* ZrN (100) surface, bare before adsorption, with 1.2 × 10¹⁴ S atoms/cm² adsorbed, 0.84 nm² cell: r2SCAN+rVV10 (remark: from a provisional projection) mean S-Zr ICOHP for added S bonded to 2 Zr -3.98 eV, ICOBI bond index of the S–Zr bonds, averaged over added S with Zr coordination number 2 0.83